Calculated properties

* Cd$_2$SnSSe$_2$ (P3m1), on the lattice of Cd2ZnSSe2: PBEsol min. optical phonon freq. at Γ (imag. as negative) -46.84 cm-1